Computed values

* gas-phase decomposition of the SnCl3(OAc)⁻ anion to OAc⁻ and neutral SnCl3: ωB97M-V//ωB97X-D3(BJ) (remark: not checked against measurements) 0 K dissociation energy 2.70 eV
* Ta(OH)⁺ + OH dissociation channel of isolated Ta(OH)2⁺: ωB97M-V//ωB97X-D3(BJ) (remark: not checked against measurements; a ground state's spin is unsure) 0 K dissociation energy 5.72 eV